Calculated properties

At the DFT-r2SCAN level, a Co<sub>3</sub>IrGe<sub>3</sub>Sb<sub>6</sub>Te<sub>3</sub>(3-1-24) slab in R-3, rhombohedral (treated as non-magnetic) shows an E<sub>surf</sub> of 0.9 J m⁻².
At the DFT-r2SCAN level, a spinel ZnRh<sub>2</sub>O<sub>4</sub>(100) slab (remark: may be polar) shows an E<sub>surf</sub> of 1.9 J m⁻².
At the DFT-r2SCAN level, a FeCo<sub>2</sub>Si<sub>6</sub>(10-13) slab in P-3m1, trigonal shows an E<sub>surf</sub> of 1.9 J m⁻².
At the DFT-r2SCAN level, the (021) surface of LiYB4 in Cmmm shows an E<sub>surf</sub> of 1.5 J m⁻².
At the DFT-r2SCAN level, a Fe<sub>3</sub>Ge<sub>4</sub>Sb<sub>3</sub>(110) slab in Im-3m, cubic (remark: may be polar) shows an E<sub>surf</sub> of 0.8 J m⁻².
At the DFT-r2SCAN level, a LuScO<sub>3</sub>(02-21) slab in R-3, rhombohedral shows an E<sub>surf</sub> of 1.6 J m⁻².
At the DFT-r2SCAN level, an YGeAsO<sub>6</sub>(10-12) slab in P312, trigonal shows an E<sub>surf</sub> of 1.4 J m⁻².
At the r2SCAN+rVV10 level, the (100) surface of BaInSbF in P4/nmm shows an E<sub>surf</sub> of 0.3 J m⁻².
At the DFT-r2SCAN level, a CaNi<sub>2</sub>O<sub>4</sub>(301) slab in Pnma, orthorhombic shows an E<sub>surf</sub> of 1.4 J m⁻².
According to DFT-r2SCAN, a MnCo<sub>3</sub>(120) slab in Cmmm, orthorhombic has an E<sub>surf</sub> of 2.5 J m⁻².
At the DFT-r2SCAN level, the (011) surface of Rb2Au3 in Immm shows an E<sub>surf</sub> of 0.3 J m⁻².
According to r2SCAN+rVV10, the (10-14) surface of Na2(N3)Cl in R-3m has an E<sub>surf</sub> of 0.2 J m⁻².
According to DFT-r2SCAN, a MnGe<sub>3</sub>O<sub>8</sub>(011) slab in Immm, orthorhombic has an E<sub>surf</sub> of 1.2 J m⁻².
According to DFT-r2SCAN, a CuGaS<sub>2</sub>(010) slab in Pna2<sub>1</sub>, orthorhombic has an E<sub>surf</sub> of 0.5 J m⁻².
According to DFT-r2SCAN, the (1 1 0) facet of SrLaAlSiO6 in F-43m has an E<sub>surf</sub> of 1.6 J m⁻².
According to DFT-r2SCAN, a Cs<sub>2</sub>MgSnCl<sub>6</sub>(331) slab in Fm-3m, cubic has an E<sub>surf</sub> of 0.2 J m⁻².
At the DFT-r2SCAN level, a GeO<sub>2</sub>(031) slab in Pmn2<sub>1</sub>, orthorhombic (remark: may be polar) shows an E<sub>surf</sub> of 1.3 J m⁻².
At the DFT-PBEsol level, a TiNiPb(110) slab in P-4m2, tetragonal (treated as non-magnetic) shows an E<sub>surf</sub> of 1.7 J m⁻².
According to r2SCAN+rVV10, an Ag<sub>2</sub>Sn<sub>2</sub>Te<sub>3</sub>(120) slab in P2<sub>1</sub>/c, monoclinic (remark: perhaps lowered by a distortion) has an E<sub>surf</sub> of 0.3 J m⁻².
At the r2SCAN+rVV10 level, the (103) surface of SrZn2Sb2 in I4/mmm shows an E<sub>surf</sub> of 0.4 J m⁻².
According to DFT-r2SCAN, the (105) surface of Y3As2Se in Immm has an E<sub>surf</sub> of 0.9 J m⁻².
According to DFT-r2SCAN, an ordered K<sub>0.5</sub>Na<sub>0.5</sub>O(10-11) slab in P6<sub>3</sub>/mmc, hexagonal (another termination) (remark: may be polar) has an E<sub>surf</sub> of 0.6 J m⁻².
At the r2SCAN+rVV10 level, the (01-12) surface of SnSb2 in P-3m1 shows an E<sub>surf</sub> of 0.5 J m⁻².
According to DFT-r2SCAN, a TaW<sub>2</sub>Si<sub>6</sub>(103) slab in I4/mmm, tetragonal has an E<sub>surf</sub> of 2.2 J m⁻².
According to r2SCAN+rVV10, a Cs<sub>6</sub>Ta<sub>5</sub>ReOCl<sub>2</sub>F<sub>32</sub>(02-1) slab in P1, triclinic has an E<sub>surf</sub> of 0.2 J m⁻².
According to DFT-r2SCAN, a Sc<sub>4</sub>Tc<sub>2</sub>AlSi(111) slab in P4/mmm, tetragonal has an E<sub>surf</sub> of 1.9 J m⁻².
At the DFT-r2SCAN level, a WN<sub>2</sub>(211) slab in Fd-3m, cubic (remark: may be polar) shows an E<sub>surf</sub> of 1.4 J m⁻².
At the DFT-r2SCAN level, the (103) surface of Mg5ZnSn6Sb12 in I-4 (remark: may be polar) shows an E<sub>surf</sub> of 0.6 J m⁻².
At the DFT-r2SCAN level, the (114) surface of SrCu2Ga8 in I4/mmm shows an E<sub>surf</sub> of 0.9 J m⁻².
According to DFT-PBEsol, a La<sub>2</sub>Si<sub>2</sub>As<sub>2</sub>P<sub>3</sub>H(10-1) slab in P2<sub>1</sub>, monoclinic has an E<sub>surf</sub> of 0.7 J m⁻².
According to DFT-r2SCAN, a pyrite-type MgTe<sub>2</sub>(100) slab has an E<sub>surf</sub> of 0.3 J m⁻².
At the DFT-r2SCAN level, an ordered Mg<sub>0.5</sub>Zn<sub>0.5</sub>O(112) slab in P-4m2, tetragonal shows an E<sub>surf</sub> of 1.3 J m⁻².